Simulation summary

When an O atom (bonded to 2 Ga and 1 Zn; 3.63 Å from the defect) at an O vacancy holding one H (charge -1; as H on metal; the missing O was bonded to 2 In, 1 Ga and 1 Zn; nearest metals In at 1.9 Å, Ga at 1.9 Å, Zn at 2.0 Å, In at 2.7 Å and Ga at 3.6 Å) in amorphous InGaZnO4 generated with a cooling rate of 270 K/ps is calculated with r²SCAN (remark: such values missed their lab check; a learned potential made the glass; it may ionize in a larger cell; metals trap two of the electrons, and in HSE06 such forms are almost never as stable as charge +1), the ¹⁷O QCC (C_Q) is 4.71 MHz and the quadrupolar asymmetry parameter η_Q is 0.45.